First-principles data

| formula | symmetry | case | method | remark | result |
|---|---|---|---|---|---|
| theta-aluminum(III) oxide | - | Na interstitial, in the lowest form on its migration path | hybrid DFT (HSE06) | a rival form or path lies close; not checked against measurements | minimum principal component of the elastic dipole tensor, charge state +1, Fermi level at the valence band maximum (positive for expansion) 3.2 eV; P2 (principal elastic dipole components ordered P1 ≤ P2 ≤ P3, positive = expansive), q = +1, EF = E_VBM 16.3 eV; largest principal elastic dipole component, q = +1, Fermi level referenced to and set at the VBM (positive sign for lattice dilation) 21.4 eV |
| the gas-phase dissociation GaMe3 → GaMe2 + CH3 | - | - | r2SCAN-D4//ωB97X-D3(BJ) | not checked against measurements | bond dissociation energy (BDE) at 0 K 2.98 eV |
| aqueous Si–N bond cleavage in Si(NHSiH3)2(NH2)-NH2 (Si3N4 cluster model) by H2O with the assistance of H3PO4 | - | 3 further explicit waters, etchant at 1 mol/L, associative path | PBE0-D3(BJ)/SMD//B3LYP-D4 | this method missed its lab check | G_rel of the product complex (25 °C, reference: infinitely separated reactants) -80.6 kJ mol⁻¹ |
| Ni3Sb | Pmmn | r2SCAN structure, axes a < c < b | hybrid DFT (HSE06) | - | ballistic-limit conductance per cross-sectional area, current crossing the (111) plane 0.908 ×10¹⁵ S/m² |